First-principles data

Ti3Ir2NiAl3 (space group P-62m, no. 189) by HSE03 (remark: doubtful: the average over energy may be far from the value at the Fermi level itself, and can even change the other way) -> DOS within ~0.4 eV of EF 0.210 states/eV per atom
Ag9BS6 (space group P1, no. 1), neutral silver vacancy defect (VAg) (site 9 of 9), 32 atoms/cell by HSE06 -> calculated largest gap near EF 1.256 eV, calculated occupied-unoccupied gap 0.000 eV
LiBaInCl6 (space group P312, no. 149) by PET-MAD-S 1.6 (machine-learned potential) (remark: without LO-TO splitting) -> highest optical phonon frequency at Γ 290 cm^-1
W2Ru3Co3 (space group P-6m2, no. 187) by TM -> DOS within ~0.4 eV of EF 0.882 states/eV per atom
NbVGe2Sb2 (space group P4mm), neutral Nb vacancy, 24-atom cell by PBEsol -> DOS within ~0.4 eV of EF 0.408 states/eV per atom
TiSnPt2Se8 (space group C2/m, no. 12), neutral platinum-on-selenium antisite (PtSe) (site 3 of 4), 24 atoms/cell by LDA -> DOS within ~0.4 eV of EF 0.364 states/eV per atom
Sb4SeTe5 (space group P2/m, no. 10) by MACE-MPA-0+D3(BJ) (machine-learned potential) -> B0 36 GPa
Mg8La(1 1 0) slab (space group I4/mmm, no. 139), 6.8 Å slab by HSEsol -> calculated band gap Eg 0.00 eV